Calculated properties

formula  symmetry  system  theory  remark  result
NiAl  No. 221  vacancy-mediated migration of Mg, at an Al lattice site with a paired Al vacancy, rich limits bounded by the pure elements or by spontaneously forming vacancies, no competing compounds included  r²SCAN  this method missed its lab check; an upper bound; diffusion in real samples may be far faster  activation energy of diffusion with equilibrium vacancies (Ni-rich) 3.00 eV; activation energy of diffusion with equilibrium vacancies (Al-rich) 4.05 eV
transition state for formation of Al(SiH3)(CH3)2 and CH4 from Al(CH3)3 and SiH4 by homogeneous vapor-phase silylation  -  singlet PES  ωB97X-D3(BJ)  -  magnitude of the imaginary frequency 1375 cm-1; Al-H distance (additional bond between the two reactants) 1.67 Å; Al-H Mayer bond order (additional bond between the two reactants) 0.27; total Hirshfeld charge on the first reactant's atoms 0.03 e
cleavage of hydrogen from surface-bound CH3CH(CH3)NCHC, with CH3C(CH3)NCHC and H both staying adsorbed, on CoSi2(111) terminated by silicon  -  -  rev-vdW-DF2  -  C-H distance in the transition state (breaking bond) 1.57 Å; magnitude of the transition state's imaginary frequency (rigid slab) 945 cm-1; net Bader charge on the adsorbate in the transition state -1.43 e; zero-point correction to the forward barrier -0.21 eV
initially bare amorphous InGaZnO4, after replacing 3.4 O per nm² by 2 Br each  -  1.16 nm² cell  HSE06//r2SCAN+rVV10  a rebuilt layer, which a real surface needn't reach; one patch of a glass that a learned potential made  highest occupied level of the slab's upper half (relative to vacuum) -7.71 eV; lowest unoccupied level of the slab's upper half (relative to vacuum) -5.11 eV
product complex (PC) for the ligand exchange WOF4(g) + Zn(C2H5)2(g) → WO(C2H5)F3(g) + Zn(C2H5)F(g)  -  spin-zero state  PBE0-D3(BJ)//ωB97X-D3(BJ)  not checked against measurements  enthalpy at 298 K relative to the separated reactants -82.5 kJ/mol
SiH3CH2CHCH2* -> SiH2CH2CHCH2* + H* on RhSi(011) with the MnP structure, Si-terminated, in the b < a < c setting  -  -  optB88-vdW//rev-vdW-DF2  not checked against measurements  reaction energy (each species adsorbed separately) -0.96 eV
polar o-ZrO2 with 6.25% of the cations replaced by Si  -  (001) layer biaxially strained by -2%, one Zr30Si2O64 quasirandom cell, no configurational averaging  r2SCAN+rVV10  -  volume per cation site 32.97 Å³; mean polar displacement of the anions from their fluorite sites 0.234 Å; mean in-plane stress (positive if tensile) -8.4 GPa
reaction Cu(dmap)* → Cu* + dmap* on Al-terminated θ-CuAl2(001)  -  dmap: 1-dimethylamino-2-propoxide  rev-vdW-DF2  this method puts whole depositions too far uphill; the surface itself rearranges  reaction energy (each species adsorbed separately) -0.16 eV